compound, system, theory, N↑ − N↓ summed over all N atoms [electrons], N↑ − N↓ summed over all Si atoms [electrons], N↑ − N↓ summed over all Y atoms [electrons]
beta-Si₃N₄, "Y incorporated on the Si sublattice, charge +1, spin 1, about Cs symmetry", DD-PBE0 on HSE06 geometries, 2.00, 0.00, 0.00